{"formula": "hexagonal KSrSiO3F", "sg": "P-6m2", "xc": "PBEsol", "mass density [g/cc]": 2.913, "mean NN distance [Å]": 1.965, "lattice parameter a [Å]": 5.635, "lattice parameter c [Å]": 4.599, "mean Si-site bond distance (CN = 3) [Å]": 1.578}